WMoTe4 (P-6m2) | hybrid DFT (HSE06) | calculated E_g^dir 1.368 eV
Ba2ZrTiO6 (Pmm2) | hybrid DFT (HSE06) | calculated E_g^dir 4.262 eV
orthorhombic ordered Sn0.5Ge0.5O2 (Cmmm), under biaxial strain of +2% in the (001) plane | HSE06@PBE | calculated E_g^dir 2.166 eV
Bi2Sb4Te9 (P-3m1) | hybrid DFT (HSE06) | calculated E_g^dir 0.474 eV
orthorhombic InAl5Sb6 (C222), uniaxial [100] strain of +3.6%, laterally clamped | DFT (PBE) | calculated E_g^dir 0.902 eV
orthorhombic SnSi2O6 (C222), ε_[010] = +3%, uniaxial | HSE06@PBE | calculated E_g^dir 5.090 eV
spinel Sn3N4 | DFT (r2SCAN) | calculated E_g^dir 0.932 eV; vs measured: band gap 1.55 eV (γ, spinel)
rhombohedral Sc3InAlN5 (R3m) | optB88-vdW | calculated E_g^dir 1.378 eV